Computed values

Task: estimate the ωB97M-V//ωB97X-D3(BJ) result for the reaction CHF2CF2(g) + e⁻ → CHF2CF⁺(g) + F(g) + 2e⁻ (parent molecule: 1,1,2,2-tetrafluoroethyl radical) (remark: not checked against measurements).
Answer: 0 K thermochemical limit for the reaction 14.72 eV

Q: What does rev-vdW-DF2 give for pseudomorphic rhenium on the bare (100) face of cubic-phase TaN (remark: the same calculation in r2SCAN+rVV10 missed its lab check on wetting; includes a change of the substrate itself; a form with a torn or sheared substrate is lower; a soft, vacancy-free slab, unlike the real crystal; the slab's layers can slide, which moves energies by 0.2 eV)?
A: The film growth energy per atom for monolayer 3, referenced to the relaxed bulk metal is 0.22 eV.

Task: estimate the HSE06 result for V_O defect in the interface region of a-SiO2 on a-InGaZnO4 (1.3 Å into the amorphous InGaZnO4 from interface 1, at a site bonded to 1 Ga + 2 In, Fermi level at the VBM of amorphous InGaZnO4, against O2 molecules) (remark: one site in one model; not checked against measurements).
Answer: defect formation energy E_f for q = +1 1.48 eV

Task: estimate the PBE0-D3(BJ)//ωB97X-D3(BJ) result for the gas-phase dissociation PhSH → Ph + SH (parent molecule: benzenethiol) (remark: not checked against measurements).
Answer: bond dissociation energy at 0 K 3.69 eV